Calculated properties

- elementary step SiH2I2* → SiHI2* + H* on the Ni/Si-terminated NiSi(111) surface precovered by 1.9 acac nm⁻², 1.54 nm² cell, acac: acetylacetonate: rev-vdW-DF2 (remark: a lower path may have been missed; the saddle is mainly another motion than the bond's breaking) Si-H separation at the saddle point for the dissociating bond 1.50 angstrom, magnitude of the imaginary frequency at the transition state in the rigid-slab approximation 21 cm-1, Bader charge on the adsorbate in the transition state (net) -0.09 e, ZPE difference between transition state and initial state -0.04 eV
- the reaction SiH3Cl* → SiH2Cl* + H* on Si-terminated C54-TiSi2(111) precovered with 5.9 I per nm², 1.36 nm² cell: rev-vdW-DF2 (remark: the layer has a lower arrangement that the search missed; the saddle has no imaginary mode on a rigid slab; the surface itself rearranges; the layer rearranges into a higher form than its reference, and a lower one may exist) Si-H separation at the saddle point for the dissociating bond 1.78 angstrom, Bader charge on the adsorbate in the transition state (net) -0.41 e, ZPE difference between transition state and initial state -0.04 eV